Calculated properties

At the PBE level, monoclinic Ni1 Pt3 Si4 [Pm] (-0.5% biaxial strain in the (001) plane) shows a V/N of 14.5 Å³/atom.

According to PBEsol, Tl5Ga3 [C2/m] has a D_calc of 10.28 g/cm^3, an avg. NN distance r_NN of 3.196 Å, a unit cell dimension a of 11.30 Å, a b of 6.496 Å, a lattice parameter c of 6.393 Å and a conventional unit-cell parameter β of 122.0 °.

According to PBEsol, LiCrF3 [P213] has a D_calc of 3.484 g/cm^3, an avg. NN distance r_NN of 1.971 Å, a unit cell dimension a of 6.046 Å and an average distance from the Cr site to its 6 nearest neighbors of 2.077 Å.

According to PBEsol, Ru2Ir5Co5 [P3m1] (+2% biaxial strain in the (10-10) plane) has a lattice parameter c of 25.21 Å, a D_calc of 15.59 g/cm^3, an avg. NN distance r_NN of 2.554 Å, a d_min(Co–first shell) of 2.468 Å, a longest Co–neighbour distance in the first coordination sphere of 2.710 Å and a strain perpendicular to the (10-10) plane of -1.256 %.

At the SevenNet-l3i5 (machine-learned potential) level, RuNiGeSi [Pmn21] shows a shear modulus (VRH average) of 57.10 GPa and an E_VRH of 154.8 GPa.

According to GW (G₀W₀@PBE), BeBr2 [P3121] has a computed lowest direct band-gap energy E_dir of 7.377 eV.

According to rev-vdW-DF2, monoclinic Al1 Cl2 Nb1 Sb2 [P2/m] has an enthalpy of formation of -0.45 eV atom⁻¹.

According to WC, cubic Laves phase YAl2 has a V/N of 19.8 Å³/atom.

At the PBE+D4 level, beta-InSe [P6_3/mmc] (at 1 GPa) shows a lowest zone-centre optic mode frequency (negative when imaginary) of 17.58 cm^-1.

According to HSE06@PBE, a free-standing 2D crystal of Bi4 Ge1 Sn1 Te8 has a computed lowest direct band-gap energy E_dir of 0.805 eV.

According to LDA+SOC, hexagonal N1 Ta1 [P6_3/mmc] (remark: doubtful) has a Fermi velocity averaged over the Fermi surface of 4.428 10⁵ m/s.

According to PET-OMAD-S (machine-learned potential), Pb3C2Ge [P3m1] has a lowest zone-centre optic mode frequency (negative when imaginary) of 30.60 cm^-1.

At the rev-vdW-DF2 level, Mo4SSeTe6 [P3m1] (+0.75% uniaxial strain along [11-20]) shows a unit cell dimension a of 3.461 Å, a lattice parameter c of 27.37 Å, a D_calc of 7.341 g/cm^3, an avg. NN distance r_NN of 2.650 Å, a d_min(Se–first shell) of 2.565 Å and a longest Se–neighbour distance in the first coordination sphere of 2.571 Å.

According to PET-OMat-S (machine-learned potential), tetragonal Co1 Fe2 Ni1 [P4/mmm] has a lowest zone-centre optic mode frequency (negative when imaginary) of 181.4 cm^-1.

According to PET-MAD-S 1.6 (machine-learned potential), monoclinic Ge1 N8 Si2 Sn3 [Pm] (-2.4% biaxial strain in the (001) plane) has a strain energy E_s of 9.428 meV per atom and an average in-plane stress (tensile positive) of -5.003 GPa.

At the revPBE level, trigonal Al2 In1 P3 [P3m1] shows a computed energy gap of 1.45 eV.

According to PBE0, trigonal Li1 S2 Sc1 [P3m1] (on the lattice of LiGaS2) has a computed lowest direct band-gap energy E_dir of 4.168 eV.

According to PBE+D3(BJ), PdTe2 [P-3m1] has a mean ρ_0 × λ over crystal directions of 12.06 10⁻¹⁶ Ω m², a bulk resistivity × MFP, basal plane of 11.73 10⁻¹⁶ Ω m², a product of resistivity and electron mean free path along the c direction of 12.78 10⁻¹⁶ Ω m², a Voigt-Reuss-Hill Poisson ratio ν_VRH of 0.309, a longitudinal sound velocity v_l (polycrystalline) of 3.702 km/s and a polycrystalline shear wave velocity of 1.945 km/s.

According to PBE0, orthorhombic Cd5 S1 Se2 Te2 [Imm2] has a computed lowest direct band-gap energy E_dir of 1.930 eV.

At the PBEsol level, rhombohedral Ge3 Si7 [R3m] shows a unit cell dimension a of 3.889 Å, a lattice parameter c of 47.60 Å, a D_calc of 3.312 g/cm^3, an avg. NN distance r_NN of 2.368 Å, a d_min(Ge–first shell) of 2.386 Å and a longest Ge–neighbour distance in the first coordination sphere of 2.448 Å.

According to rigid-ion Morse (force field), monoclinic ZrO2 (-2% biaxial strain in the (001) plane) has a strain energy E_s of 15.49 meV per atom and an average in-plane stress (tensile positive) of -9.552 GPa.

According to PBEsol, rhombohedral Cd2 S3 Se1 Zn2 [R3m] (+3% uniaxial strain along [0001], other dimensions held) has a strain energy E_s of 6.930 meV per atom and an axial stress under uniaxial loading (tensile positive) of 3.487 GPa.

At the PBE level, orthorhombic K1 La1 O6 Zr2 [Amm2] shows an enthalpy of formation of -3.22 eV atom⁻¹.

According to PBEsol, hexagonal Ag2 Ba2 C1 Se1 [P-6m2] (at 0.5 GPa) (remark: doubtful) has a D(E) averaged from about 0.2 eV below to about 0.2 eV above E_F of 0.095 states/eV per atom.